DFT results

| crystal | symmetry | functional | remark | reciprocal of the direction-averaged inverse hole effective mass [mₑ] |
|---|---|---|---|---|
| Sn1 Te4 Tl2 Zn2 | C2/m, monoclinic | r2SCAN | - | 0.347 |
| LiSc2TaO6 | R3 | PBEsol | doubtful | 2.963 |